First-principles data

| compound | symmetry | system | method | result |
|---|---|---|---|---|
| Be2Si | Fm-3m, No. 225 | (001) in-plane biaxial strain of -1% | PW91 | density of electronic states g(E) within roughly 0.2 eV on either side of the Fermi level 0.132 states/eV per atom |
| In2PBi | R3m, No. 160 | -2.4% axial strain along [11-20] at fixed cross-section | PBEsol | density of electronic states g(E) within roughly 0.2 eV on either side of the Fermi level 0.167 states/eV per atom; Fermi-surface average of v_F 4.125 10⁵ m/s; total energy per atom referenced to zero strain 3.895 meV per atom; uniaxial normal stress (compression negative) -1.685 GPa |
| ordered Hf0.5Zr0.5SeTe | P2/m, No. 10 | - | vdW-DF-cx | density of electronic states g(E) within roughly 0.2 eV on either side of the Fermi level 0.155 states/eV per atom |
| Zr2FeBiTe2 | P-4m2 | +3% biaxial strain in the (001) plane | r2SCAN | density of electronic states g(E) within roughly 0.2 eV on either side of the Fermi level 0.452 states/eV per atom; electron spin polarization in an energy window around E_F -28.16 %; largest atomic spin magnetic moment 2.863 μ_B |